DFT results

r²SCAN+rVV10 gives the etch step (*O)2SiF2 + HF(g) + NH3(g) → (*O)SiF3 + *OH + NH3(g) (HF breaking the Si-O back bond, with NH3 as the proton's relay; once the site has reacted with 2 HF) on α-quartz SiO2(0001), fully dehydroxylated, Si–O–Si bridged (lateral cell size: 1.44 nm²) (remark: one edge is a state of the slab's back) a highest occupied orbital energy of the initial slab on the absolute vacuum scale of -8.85 eV, a vacuum-referenced lowest unoccupied eigenvalue of the slab prior to the step of -2.51 eV, a position of the slab's highest occupied electronic level after the step and loss of any gaseous product (vacuum level set to zero) of -8.66 eV and a lowest unoccupied orbital energy ε_LUMO of the slab relative to E_vac (post-step, any volatile product removed) of -2.40 eV.